Calculations on a 2D form of PbAt2 (double layer, interlayer rotation 180°, At over a subsurface At site) with SCAN+rVV10 yield an EA of 3.93 eV.

With HSE06, we obtain for InFe2Y2 in Cmmm, No. 65 an atomic volume of 20.7 Å^3/atom.

Calculations on Hf2Cu2SnSiP2 in P-4m2 with PET-MAD-S 1.6 (machine-learned potential) yield a bulk modulus of 130 GPa.

Calculations on TaHfTi2C2N2 in Cm, No. 8 (1/1 SL) with PBEsol yield an atomic volume of 10.5 Å^3/atom.

Calculations on zinc-blende ZnSe with HSE06 yield a volumetric mass density of 5.175 g/cm3, a mean nearest-neighbor separation of 2.469 angstrom, a unit-cell parameter a of 5.701 angstrom and a Se–neighbour distance averaged over the 4 closest atoms of 2.469 angstrom. When it is measured, the density is 5.26 g/cm³ (300 K) and a = 5.66 Å (cF8).

With HSE06, we obtain for PtAg3 in Pm-3m, No. 221 (remark: doubtful) a N(E) within ~0.4 eV of E_F of 0.227 states/eV per atom.

With PBEsol, we obtain for YSn in Cmcm an atomic volume of 26.6 Å^3/atom.

Calculations on CoCuAuNi2 in P4mm (1 + 1 superlattice) with PBEsol yield an atomic volume of 12.0 Å^3/atom.